{"compound": "Cd4CsP3", "space_group": "No. 123", "method": "DFT-HSE06", "calculated direct gap Eg,dir [eV]": 1.034}
{"compound": "Ca2LaNbO6", "space_group": "R3", "system": "at 8 GPa", "method": "DFT-HSE06", "calculated direct gap Eg,dir [eV]": 5.459}